Computed values

| crystal | system | method | remark | log₁₀ of the net reaction rate per surface site (s⁻¹) at 150 °C, side reactions ignored | log₁₀ of the net reaction rate per surface site (s⁻¹) at 250 °C, side reactions ignored | log₁₀ of the net reaction rate per surface site (s⁻¹) at 350 °C, side reactions ignored |
|---|---|---|---|---|---|---|
| amorphous SiO₂ with 4.1 OH per 100 Å² of surface | reaction O-H* + Ru(cymene)(chd) → O-Ru(chd)(cymene·H)* (Ru(cymene)(chd) = (1,3-cyclohexadiene)(p-cymene)ruthenium) at a full inhibitor layer of acetic acid (bound by AcOH + OH* → C2H3O2* + H2O; 3.4 per nm²), 1.45 nm² slab cell, gas phase at 10 Pa | transition-state theory on r²SCAN+rVV10 | not checked against measurements; an unconfirmed saddle; one patch of a glass that a learned potential made; the product can fall back, so it assumes a further step that takes 1 s; the slab has a lower form; with estimated vibrations | -31.1 | -28.3 | -26.3 |